DFT results

Q: What does LDA give for the (11-20) surface of ZrTiN2 (P-6m2) (9.1 Å film)?
A: The electronic density of states near the Fermi level (within about 0.2 eV) is 0.499 states/eV per atom.